Computed values

| Crystal | Space group | Case | Theory | Remark | Result |
|---|---|---|---|---|---|
| dissociation of adsorbed CH3CC to adsorbed CH3C and C on the Ru/Si termination of CsCl-type RuSi(110) | - | - | rev-vdW-DF2 | not checked against measurements | energy change of the surface reaction, each species adsorbed on its own 0.54 eV |
| isolated neutral Li–Br diatomic system | - | lowest-lying state found, central collision (b = 0), energy in the centre-of-mass frame | scalar-relativistic MP2 | not checked against measurements; less sure, as one determinant describes the pair poorly | turning-point distance for a collision energy of 3000 eV 0.1678 Å |
| HCO(a) → CH(a) + O(a) on CoSi2(110)-Co/Si | - | - | optB88-vdW//rev-vdW-DF2 | the same calculation in rev-vdW-DF2 missed its lab check | energy barrier for the surface reaction from the adsorbed initial state 0.46 eV |
| gaseous Mo(NtBu)Me2⁻ | - | doublet, anion of: (tert-butylimido)dimethylmolybdenum | ωB97X-D3(BJ) | a ground state's spin is unsure | zero-point energy EZP 5.254 eV |
| native oxide of molybdenum, modeled as amorphous MoO3 with 4.1 OH per nm² | - | reaction Hf(OtBu)4 → Hf(OtBu)3* + OtBu* (Hf(OtBu)4 = tetrakis(tert-butoxo)hafnium), 1.46 nm² supercell, gas pressure 10 Pa | transition-state theory on HSE06-D3(BJ)//r²SCAN+rVV10 | r2SCAN+rVV10 missed its lab check on sticking probabilities; crowded by its periodic images; from a constrained structure, not a true saddle; one patch of a glass that a learned potential made; the product can fall back, so it assumes a further step that takes 1 s; with estimated vibrations | lg(r_net / s⁻¹) per site, competing pathways excluded, T = 150 °C 3.9; lg(r_net / s⁻¹) per site, competing pathways excluded, T = 250 °C 0.1; lg(r_net / s⁻¹) per site, competing pathways excluded, T = 350 °C -2.7; lg(r_net / s⁻¹) per site, competing pathways excluded, T = 450 °C -4.7 |
| wurtzite AlN | - | gallium diffusing interstitially, path: the lowest for long-range travel within one plane, charge +3 | r²SCAN | a rival form or path lies close; it may have changed its form; not checked against measurements | Em at -2% biaxial (001) in-plane strain 1.435 eV |
| fluorosilicate glass (SiOF) with 7% F (modelled as Si36F8O68) | - | reaction Si-O + H2 → Si-H + H-O of one molecule with one Si-O bond, at one 1.62 Å bond picked for a low transition state, with the attacked Si bonded to 1 F and 3 O, and the leaving O to 2 Si at an angle of 135° to the bond, at the transition state | r²SCAN+rVV10 | the glass is a bond-switching model | Bader effective charge of the Si being attacked 3.22 e; AIM charge on the departing oxygen atom -1.53 e; QTAIM charge of the molecule's attacking H atom -0.49 e; net atomic charge of the transferred H from Bader analysis 0.45 e |
| gas-phase dissociation SnMe(NMe2)3⁻ → Sn(NMe2)3 + CH3⁻ | - | - | ωB97M-V//ωB97X-D3(BJ) | not checked against measurements | dissociation energy at 0 K 2.71 eV |
| wurtzite GaN | - | Zr(Ga) defect, q = +1, defect density 1×10²⁰ cm⁻³, without phonon-carrier scattering | PBEsol (partly with r²SCAN force constants) + T-matrix and Boltzmann transport | the same calculation in r2SCAN missed its lab check on dopants that give free carriers; the defect's scattering is probably a little low; from a small supercell, whose images affect the defect strongly | mean defect-induced phonon scattering rate at 1 THz 0.11 ns⁻¹; mean defect-induced phonon scattering rate at 1.5 THz 0.57 ns⁻¹; mean defect-induced phonon scattering rate at 2 THz 2.0 ns⁻¹; mean defect-induced phonon scattering rate at 3 THz 20 ns⁻¹; mean defect-induced phonon scattering rate at 4 THz 52 ns⁻¹; mean defect-induced phonon scattering rate at 6 THz 17 ns⁻¹ |
| InGaZnO4 (amorphous, low density, 5.24 g/cm³) | - | O atom (bonded to 1 In, 1 Ga and 1 Zn at 1.78 to 2.31 Å), pristine structure from quench run 4 | r²SCAN with semicore states | such values missed their lab check; a learned potential made the glass | ¹⁷O quadrupolar coupling constant C_Q 5.12 MHz |
| Si(111), with one H on each top Si atom, then modified (added H: 1.7 per nm²) | - | recoil ejection of SiH from the surface, kick along the outward normal to the group SiH as a whole, which has 3 Si-Si bonds to the surface and whose Si lies 1.50 Å below the highest atom, 1.15 nm² cell at 0 K, one trajectory after a recoil of 9.896 eV | r²SCAN molecular dynamics | - | maximum magnitude of the restoring force acting on the outgoing SiH 5.11 eV/Å; vertical displacement of SiH at maximum force 1.32 Å; emission angle θ with respect to the surface normal as the SiH comes clear 6 deg; translational kinetic energy of SiH parallel to the surface at the moment of escape 0.00 eV; internal (rotational + vibrational) kinetic energy of the ejected SiH as it comes clear 0.17 eV; kinetic energy of the substrate when the SiH group clears the surface 1.02 eV |
| hexagonal La2O3 | P-3m1 | Co on La's site, in its lowest form at each charge | DD-r²SCAN | not checked against measurements | (0/−) charge transition level above the VBM 2.55 eV; pressure coefficient of ε(0/-1) − EV 6 meV/GPa; pressure coefficient of EC − ε(0/-1) -3 meV/GPa |
| the aqueous cleavage of the Si-O bond of Si(OH)3-OAl(OH)3⁻ (a cluster model of a silicate of Al) by HF with H3O⁺ | - | 3 further explicit waters, etchant at 1 mol/L, its parts already together, associative path | PBE0-D3(BJ)/SMD//B3LYP-D4 | this method missed its lab check; in ωB97M-V/SMD it lies below a neighboring minimum, so is no barrier from that side; includes the metal's uptake of water; the metal may hold too few waters; forms with a further bridge, which can be much lower, were left out | Gibbs free energy of TS2 (2 H transfers) relative to the separated reactants at 25 °C -7.3 kJ mol⁻¹; G_rel of the 4th TS (H transfer, 25 °C, zero at separated reactants) -5.5 kJ mol⁻¹ |
| amorphous indium-zinc oxide (1:2 In:Zn) | - | Zn atom (bonded to 4 O; 3.66 Å from the defect) at an O vacancy holding one H (charge +1; as H on metal; the missing O was bonded to 1 In and 2 Zn; nearest metals Zn at 1.9 Å, In at 2.0 Å, Zn at 2.0 Å, In at 3.2 Å and Zn at 3.3 Å) | r²SCAN | not checked against measurements; a learned potential made the glass; without the cell's charged background, about 0.2 eV higher per unit of positive charge; with the core hole its sign may differ | Zn 1s BE shift (initial state only) vs. mean Zn BE of the defect-free film 0.56 eV; Zn 1s BE shift (initial state only, same atom, defective minus pristine) 0.12 eV |
| amorphous indium-gallium oxide (3:1 In:Ga) | - | O atom (bonded to 3 In; to 4 In without the defect; 3.57 Å from the defect) at interstitial H (charge -1; as a hydroxyl; nearest metals In at 2.4 Å, In at 2.5 Å, In at 2.6 Å, Ga at 2.9 Å and In at 2.9 Å) | LAK on r²SCAN geometries | such values missed their lab check; a learned potential made the glass; it may ionize in a larger cell; metals trap two of the electrons, and in HSE06 such forms are almost never as stable as charge +1 | ¹⁷O quadrupolar coupling constant C_Q 4.73 MHz |
| adsorbed cyclo[C(C(C)(CH3))CHCHC(CH2)CHCH] on the Ru(0001) surface | - | - | rev-vdW-DF2 | - | d(C_ads–Ru_surf), shortest 2.00 Å; r_max(C–C), adsorbate-internal bonds 1.51 Å |